Computed values

Q: What does MACE-MPA-0 (machine-learned potential) give for Rb$_{2}$LaYTe$_{4}$ [#10]?
A: The modulus of rigidity (Hill average) is 14.32 GPa, the Young's modulus E in the Hill approximation is 35.93 GPa, the ν (Hill average) is 0.254, the longitudinal wave speed c$_{L}$ in a polycrystal is 3.040 km s⁻¹, the shear sound speed (polycrystalline) is 1.745 km s⁻¹ and the θ$_{D}$ from elastic constants is 168.6 K.

Task: estimate the DFT (LDA) result for cubic CdS [#216].
Answer: modulus of rigidity (Hill average) 18.25 GPa, Young's modulus E in the Hill approximation 50.03 GPa, elastic modulus C$_{11}$ 77.85 GPa, elastic modulus C$_{12}$ 57.52 GPa and elastic modulus C$_{44}$ 27.01 GPa
As measured, CdS (P63mc) has a Young's modulus of 42 GPa. As measured, CdS (hexagonal, P63mc) has a shear modulus of 15 GPa (293 K, polycrystal average from single-crystal data).

Task: estimate the PET-OMat-S (machine-learned potential) result for InAl$_{4}$P$_{2}$N$_{3}$ [#160].
Answer: modulus of rigidity (Hill average) 54.44 GPa, Young's modulus E in the Hill approximation 140.4 GPa, elastic modulus C$_{11}$ 178.9 GPa, elastic modulus C$_{12}$ 62.56 GPa, elastic modulus C$_{13}$ 68.85 GPa and elastic modulus C$_{33}$ 255.5 GPa

Q: What does PET-MAD-S 1.6 (machine-learned potential) give for Y3LiAl3Ge2 [P-62m]?
A: The modulus of rigidity (Hill average) is 49.91 GPa, the Young's modulus E in the Hill approximation is 120.6 GPa, the elastic modulus C$_{11}$ is 120.2 GPa, the elastic modulus C$_{12}$ is 35.20 GPa, the elastic modulus C$_{13}$ is 48.00 GPa and the elastic modulus C$_{33}$ is 117.7 GPa.

Task: estimate the PET-MAD-S 1.6 (machine-learned potential) result for IrZn$_{2}$ [#189].
Answer: modulus of rigidity (Hill average) 29.65 GPa, Young's modulus E in the Hill approximation 83.41 GPa, elastic modulus C$_{11}$ 229.9 GPa, elastic modulus C$_{12}$ 160.2 GPa, elastic modulus C$_{13}$ 101.3 GPa and elastic modulus C$_{33}$ 184.4 GPa

Q: What does DFT (PBEsol) give for Mg3ZnSi2O8 [R-3m]?
A: The modulus of rigidity (Hill average) is 107.6 GPa, the Young's modulus E in the Hill approximation is 270.8 GPa, the elastic modulus C$_{11}$ is 334.4 GPa, the elastic modulus C$_{12}$ is 121.5 GPa and the elastic modulus C$_{13}$ is 106.0 GPa.

Q: What does DFT (PBEsol) give for Cs$_{2}$KYNb$_{2}$O$_{8}$ [#156]?
A: The modulus of rigidity (Hill average) is 24.30 GPa, the Young's modulus E in the Hill approximation is 61.34 GPa, the maximum phonon frequency at Γ (simulation cell) is 879.0 cm^-1, the ν (Hill average) is 0.262, the longitudinal wave speed c$_{L}$ in a polycrystal is 4.149 km s⁻¹ and the shear sound speed (polycrystalline) is 2.355 km s⁻¹.

Task: estimate the PET-OMAD-S (machine-learned potential) result for MgGa$_{2}$GeN$_{4}$ [#121].
Answer: modulus of rigidity (Hill average) 86.60 GPa, Young's modulus E in the Hill approximation 221.4 GPa, elastic modulus C$_{11}$ 243.7 GPa, elastic modulus C$_{12}$ 120.8 GPa, elastic modulus C$_{13}$ 137.7 GPa and elastic modulus C$_{33}$ 217.9 GPa

Task: estimate the MACE-MPA-0 (machine-learned potential) result for LiIrTe$_{2}$ [#166].
Answer: modulus of rigidity (Hill average) 15.35 GPa, Young's modulus E in the Hill approximation 41.30 GPa, elastic modulus C$_{11}$ 101.1 GPa, elastic modulus C$_{12}$ 42.93 GPa, elastic modulus C$_{13}$ 24.33 GPa and elastic modulus C$_{33}$ 49.27 GPa

Task: estimate the DFT (PBEsol) result for wurtzite GaSb [P63mc].
Answer: modulus of rigidity (Hill average) 30.06 GPa, Young's modulus E in the Hill approximation 75.32 GPa, ΔE relative to the ZB phase 13.00 meV/atom, ν (Hill average) 0.253, empirical-model Hv 4.538 GPa and longitudinal wave speed c$_{L}$ in a polycrystal 4.038 km s⁻¹
In the lab, GaSb (F-43m) shows a Young's modulus of 85 GPa (polycrystal, 298 K), a microindentation hardness of 4.48 GPa and a longitudinal speed of sound of 4.26 km/s (298 K). In the lab, GaSb (phase not stated) shows a shear modulus of 34.2 GPa (isotropic average). In the lab, GaSb (sphalerite, F-43m) shows a Poisson's ratio of 0.3.

Q: What does DFT (r2SCAN) give for W$_{3}$Cr [#223]?
A: The modulus of rigidity (Hill average) is 147.5 GPa, the Young's modulus E in the Hill approximation is 381.6 GPa, the elastic modulus C$_{11}$ is 636.1 GPa, the elastic modulus C$_{12}$ is 144.7 GPa, the elastic modulus C$_{44}$ is 103.4 GPa and the ν (Hill average) is 0.294.

Task: estimate the DFT (LDA) result for ordered Sn$_{0.75}$Ge$_{0.25}$Se$_{2}$ [#10].
Answer: modulus of rigidity (Hill average) 19.56 GPa, Young's modulus E in the Hill approximation 50.27 GPa and ν (Hill average) 0.285